Simulation summary

MACE-MPA-0 (machine-learned potential) gives Sc$_4$CdAg (Cmmm) an energy of mixing from Sc2Cd and Sc2Ag in the I4/mmm structure of 10.46 meV/atom.